Formula & Space group & Functional & V/N [Å³/atom] \\
\hline
Sr₃Na₂P₄ & P2₁/c & r2SCAN+rVV10 & 24.5 \\
Ge₇Si₂₅ & P1 & DFT-r2SCAN & 20.7 \\